Calculated properties

NbTa2Se2S4 in No. 156 was studied in DFT-HSE06, where its sizes of the largest moments within atomic spheres (Nb) equals 0.58 μB and its sizes of the largest moments within atomic spheres (Ta) equals 0.39 μB.
Within DFT-r2SCAN, IrNi3Ge4 in No. 6 is found to have a resistivity times mean free path along worst axis of 34.9 ×10⁻¹⁶ Ω m².